First-principles data

At the DFT (r2SCAN) level, vacancy-mediated migration of manganese in hafnium nitride HfN (Fm3̄m) (on Hf's site, paired with a vacancy of Hf) (remark: not checked against measurements) shows a solute–vacancy binding energy (positive = attractive) of 0.00 eV.
According to DFT (r2SCAN), vacancy-mediated migration of gold in tantalum carbide TaC (Fm3̄m) (on C's site, paired with a vacancy of C) (remark: not checked against measurements) has a solute–vacancy binding energy (positive = attractive) of 0.12 eV.